Simulation summary

Ba4Zr3Ti(BO3)8 (R-3c) by r2SCAN+rVV10 => average volume per atom 13 Å³ per atom